Q: What does HSE06 give for the (101) surface of Sc8InS4 in I4/m (10.3 Å film) (remark: doubtful: it includes the strain energy of another functional's geometry)?
A: The surface energy is 1.30 J/m2.

Q: What does HSE06 give for monoclinic AgCsTeS3 in P21/c (remark: doubtful: it includes the strain energy of another functional's geometry)?
A: The formation energy is -0.48 eV/atom.

Q: What does r2SCAN+D3(BJ)-ATM give for the (010) surface of Ag2AuGaF6 in C2/m (4.3 Å film) (remark: doubtful: it includes the strain energy of another functional's geometry)?
A: The surface energy is 0.43 J/m2.

Q: What does r2SCAN+D3(BJ) give for neutral Li_i in monoclinic TeSe2 in C2 (tellurium-rich, 24 atoms/cell)?
A: The formation energy is -0.83 eV.